Formula & Symmetry & Case & Theory & Result \\
\hline
Ca-Mg-In compound CaMgIn & P4/nmm, #129 & (100) surface, film thickness 13.4 Å & r²SCAN & work function 3.3 eV \\
V3C2Si & P63/mmc & - & MS-B86bl & density of states within about 0.4 eV of the Fermi level 0.669 states/eV per atom \\